When BiSb2 (space group P-3m1) is calculated with HSE06 with spin-orbit coupling, the SOC-induced band gap narrowing (HSE06) is 0.00 eV.

We ran HSE06 with spin-orbit coupling on Sc3AsSe2 (space group Immm, no. 71) and found that its SOC-induced band gap narrowing (HSE06) is 0.00 eV.

When PbPtTe (space group P2_13, no. 198) is calculated with HSE06 with spin-orbit coupling, the SOC-induced band gap narrowing (HSE06) is 0.00 eV.

We ran HSE06 with spin-orbit coupling on BaGaBi2 (space group C2/c, no. 15) and found that its SOC-induced band gap narrowing (HSE06) is 0.00 eV.